{"formula": "monoclinic Hf2ZrTiTe8", "sg": "P2/m", "xc": "PBE+D3(BJ)", "ΔE_mix vs. P2/m Hf3TiTe8 and P2/m Zr3TiTe8 [meV atom⁻¹]": -0.332}